With HSE06 hybrid DFT, we obtain for a (11-20)-oriented surface of Si4CGe3 in P3m1 (film thickness 3.7 Å) (remark: doubtful: it includes the strain energy of another functional's geometry) a specific surface energy of 0.58 J/m².

With HSE06 hybrid DFT, we obtain for substitutional silicon on the oxygen site (site 1 of 2) in 6H-FeBaO3 in P63/mmc (1 in every 18 substituted) (remark: doubtful: the reference from which the result counts may be unsound) a substitutional energy of -1.57 eV.

With DFT (PBEsol), we obtain for RhNbTaTi in P4mm a bulk modulus B0 of 198 GPa.

Calculations on I substituting for Te (site 1 of 2) in Y4SnPTe2 in P2/m (1 in 8) with r2SCAN meta-GGA yield an electronic density of states near the Fermi level (within about 0.4 eV) of 0.331 states/eV per atom.

With MS-PBEl, we obtain for Hf5Ru3 in P4/mmm an electronic density of states near the Fermi level (within about 0.4 eV) of 0.707 states/eV per atom.

With DFT (PBEsol), we obtain for a (001)-oriented surface of Al12Si in Im-3 (film thickness 3.8 Å) a work function of 3.99 eV.

With DFT (PBEsol), we obtain for a neutral interstitial xenon atom in Li10N3Br in P-6m2 (28-atom cell, μi = μi(pure element)) an E_form of 3.30 eV.

With DFT (PBEsol), we obtain for a (11-20)-oriented surface of Ga4CuNi2Y in R-3m (film thickness 6.1 Å) an electronic density of states near the Fermi level (within about 0.2 eV) of 0.436 states/eV per atom.

Calculations on substitutional cadmium on the gold site in AgAuMg2 in Fm-3m (1 in every 16 substituted) with r2SCAN meta-GGA yield a cell parameter a of 6.568 Å, an average distance from the dopant site to its 8 nearest neighbors of 2.923 Å and a change in average atomic volume of 0.536 %.

With DFT (PBEsol), we obtain for a (001)-oriented surface of MoTa3 in P4/nmm (film thickness 13.0 Å) a specific surface energy of 3.00 J/m².

With HSE06 hybrid DFT, we obtain for a (001)-oriented surface of Mo6NbTa5 in Immm (film thickness 20.3 Å) a work function of 4.71 eV.

Calculations on CuIr2Sc4Mg in R-3m with r2SCAN+SOC yield an electronic density of states near the Fermi level (within about 0.4 eV) of 0.594 states/eV per atom.